Computed values

| compound | symmetry | functional | volume per atom [Å^3/atom] |
|---|---|---|---|
| Al2InSi3C3N3 | P31m | HSE06 | 11.0 |
| K2Ir2Te3Se | Cm, No. 8 | r2SCAN | 26.9 |
| FeRuCo6Ni6 | Amm2, No. 38 | PBEsol | 10.6 |
| CaHF | Pmc2_1, No. 26 | r2SCAN | 12.1 |
| Cd2Zn4STeSe4 | Cm | r2SCAN | 25.1 |
| Sc3Ag2Ga4 | C2/m, No. 12 | PET-OMAD-S (machine-learned potential) | 17.7 |
| GaAlP2 | Cm | SevenNet-0 (machine-learned potential) | 20.9 |
| YRhPO | P4/nmm, No. 129 | PBEsol | 15.1 |